K₂MnF₅ (space group C2/c, no. 15)
functional: r2SCAN+U
mean field temperature: 97 K
Curie Weiss temperature: -98 K

K₂SrThS₄ (space group P2/m, no. 10)
functional: HSE06 hybrid DFT
calculated band gap: 3.2 eV